DFT results

HfZrSn₂S₈ in C2/m, -2.4% biaxial strain in the (001) plane / HSE06@PBE / calculated energy band gap 1.1 eV
Ni₂CrTaO₆ in R3 / PBEsol / volume per atom 10 Å³ per atom
C₃HClTe₃ in P2₁/c, at 6 GPa / r²SCAN+D3(BJ) / average electron effective mass 0.67 m_0
TiAgCuAl in F-43m / SCAN / formation energy from the elements -0.2 eV atom⁻¹
RuCoNi₂Si₈ in R-3m, at 12 GPa / PBEsol+DMFT / largest long-lived d-shell local moment in the paramagnetic state 0.042 μB / max. instantaneous d moment 1.319 μB / effective mass enhancement 1.049
Fe₂TeSeS₂ in Pm, +2% biaxial strain in the (100) plane / MACE-MPA-0 (machine-learned potential) / ΔE vs. the undeformed cell 6.620 meV per atom / mean in-plane stress σ∥ (positive = tensile) 3.190 GPa
K₂FeO₂F₄ in C2/m / DD-r²SCANH / calculated lowest direct bandgap 3.946 eV
SnHfReS₆ in P3m1 / rev-vdW-DF2 / total magnetic moment per atom 0.1 μB/atom
Ag2SnSe3 in Cmc21, -4.5% biaxial strain in the (001) plane / r2SCAN / cell parameter a 12.21 angstrom / lattice parameter b 7.109 angstrom / cell parameter along the c axis 7.356 angstrom / calculated density 5.941 g/cm3 / ⟨dNN⟩ 2.534 angstrom / shortest bond length from Ag to its first coordination sphere 2.563 angstrom; vs experimental value: Ag2SnSe3 (cubic): density = 7.02 g/cm³ (synthesized at 6.5 GPa and 1000 C)
Cs₃KAg₂As₂ in Pm / HSE06 / volume per atom 36 Å³ per atom
ScIrFeB₂ in I-4m2 / r2SCAN / electronic density of states near the Fermi level (within about 0.2 eV) 0.399 states/eV per atom / DOS spin polarization near EF -10.90 % / Hill shear modulus 115.4 GPa / Young's modulus (Voigt–Reuss–Hill average) 295.3 GPa / C11 336.9 GPa / C12 228.2 GPa
BeCdHgSe₃ in Cm / B3LYP / calculated lowest direct bandgap 1.768 eV
CsScHgF₆ in P312 / SevenNet-0 (machine-learned potential) / formation energy from the elements -2.9 eV atom⁻¹
Ni₂MoTe₆ in C2/m / r²SCAN+rVV10 (remark: not the ground state) / average of the 8 shortest interatomic distances from the Ni site 2.899 angstrom
Ga3In3P2Sb4 in Cm, +1.5% biaxial strain in the (001) plane / PBEsol / ΔE vs. the undeformed cell 4.107 meV per atom / mean in-plane stress σ∥ (positive = tensile) 1.563 GPa
La₅AgS₈ in I-4 / PBEsol / cell parameter a 8.539 angstrom / cell parameter along the c axis 8.658 angstrom / calculated density 5.571 g/cm3 / ⟨dNN⟩ 2.847 angstrom
Pd₈SbP₂ in C2/m, -1.5% biaxial strain in the (100) plane / BEEF-vdW / electronic density of states near the Fermi level (within about 0.4 eV) 0.378 states/eV per atom
GdAgOSe in P4/nmm / rMS-RPBEl / total magnetic moment per atom 1.8 μB/atom
LaGa₂ in P6/mmm, -3.6% biaxial strain in the (11-20) plane / PET-MAD-S 1.6 (machine-learned potential) / lowest zone-centre optic mode frequency (negative when imaginary) -39.25 1/cm
Cd₂GeSiN₄ in I-42m / r2SCAN / calculated density 6.368 g/cm3 / ⟨dNN⟩ 1.902 angstrom / cell parameter a 4.386 angstrom / cell parameter along the c axis 10.34 angstrom / average of the 4 shortest interatomic distances from the Cd site 2.239 angstrom
CsRbCu₄Cl₄I₂ in Pm / SG4 (remark: doubtful) / orientationally averaged effective hole mass (harmonic average) 2.648 m_0
K₂MgI₄ in Cmmm / optB88-vdW / calculated energy band gap 3.1 eV
VCu3 in P63/mmc / r2SCAN (remark: not the ground state) / calculated density 8.088 g/cm3 / ⟨dNN⟩ 2.569 angstrom / cell parameter a 5.216 angstrom / cell parameter along the c axis 4.209 angstrom / average of the 12 shortest interatomic distances from the Cu site 2.595 angstrom
CsTl2NbTe4 in I-42m / PET-OMAD-S (machine-learned potential) / volume per atom 38 Å³ per atom